DFT results

[HSE12s] Y2CoNiB2N2 (P-4m2), neutral Y vacancy, periodic cell with 32 atoms: density of states within about 0.4 eV of the Fermi level = 0.181 states/eV per atom
[PBEsol] Pd6MnNiS8 (P2/m): density of states within about 0.4 eV of the Fermi level = 0.294 states/eV per atom, spin polarisation near the Fermi level = -33.09 %, largest spin moment on one atom = 3.522 μB, energy of mixing from Pd3NiS4 and Pd3MnS4 in the P42/m structure = 0.621 meV/atom
[SOGGA11] Au2Cu3InSn6 (P-3m1), neutral Sn vacancy (site 2 of 3), periodic cell with 36 atoms: density of states within about 0.4 eV of the Fermi level = 0.388 states/eV per atom
[r²SCAN+D3(BJ)] 4Hb-TaS2, Ca dopant on a Ta site (site 1 of 2), substituted fraction x = 1/12: density of states within about 0.4 eV of the Fermi level = 0.450 states/eV per atom
[WC] NiAu4Cu2 (I4/mmm), Cd dopant on an Au site, 25% Cd substitution: density of states within about 0.4 eV of the Fermi level = 0.436 states/eV per atom
[rMS-RPBEl] W3Mo3RhPt (P-4m2), neutral Rh-on-Pt antisite defect, periodic cell with 32 atoms: density of states within about 0.4 eV of the Fermi level = 0.928 states/eV per atom
[PBEsol] V11Mo (Immm): density of states within about 0.4 eV of the Fermi level = 1.505 states/eV per atom, shear modulus (Hill average) = 45.24 GPa, Young's modulus (Hill average) = 126.4 GPa, Poisson's ratio (Hill average) = 0.397, longitudinal speed of sound in a polycrystal = 6.180 km/s, transverse speed of sound in a polycrystal = 2.558 km/s
[r2SCAN] ordered W0.5Mo0.5 (Amm2): density of states within about 0.4 eV of the Fermi level = 0.545 states/eV per atom
[r²SCAN-L] Ni5Cu3In4 (P2/m), Al substituting for In (next to 3 Cu and 7 Ni), 1 in 8: density of states within about 0.4 eV of the Fermi level = 0.526 states/eV per atom
[HSE06] Ca4Cu (P-1), neutral interstitial B atom, periodic cell with 30 atoms: density of states within about 0.4 eV of the Fermi level = 0.727 states/eV per atom
[r2SCAN] In4Ga3As2Sb5 (P1), neutral Ga-on-As antisite defect (next to 1 Ga and 5 In), periodic cell with 28 atoms: density of states within about 0.4 eV of the Fermi level = 0.478 states/eV per atom
[PBEsol] CaMg8Y3 (P3m1): density of states within about 0.4 eV of the Fermi level = 0.985 states/eV per atom
[PBEsol] Sc12FeAl3 (P4/mmm), Zr dopant on a Sc site (site 2 of 5), substituted fraction x = 1/24: density of states within about 0.4 eV of the Fermi level = 1.274 states/eV per atom, spin polarisation near the Fermi level = -4.02 %, net spin moment of the cell = 2.796 μB, largest spin moment on one atom = 2.330 μB
[r2SCAN] CrIr4Rh2Pd (P-4m2): density of states within about 0.4 eV of the Fermi level = 0.943 states/eV per atom, spin polarisation near the Fermi level = 17.16 %, largest spin moment on one atom = 2.432 μB
[HSE06] L12 TiRh3, Bi dopant on a Ti site, substituted fraction x = 1/8: density of states within about 0.4 eV of the Fermi level = 0.549 states/eV per atom
[r²SCAN+SOC] SrMg6Sn2 (P4/mmm), neutral Sr vacancy, periodic cell with 36 atoms: density of states within about 0.4 eV of the Fermi level = 0.317 states/eV per atom